Simulation summary

gaseous PH3; PBE0-D3(BJ); d_P-H: 1.42 angstrom
gaseous PH2Br⁻, doublet, anion of: bromophosphine; ωB97X-D3(BJ); distance from central P to ligand H: 1.417 angstrom; P–Br separation: 2.994 angstrom; bond angle ∠(Br–P–H): 84 deg; θ(H–P–H): 93 deg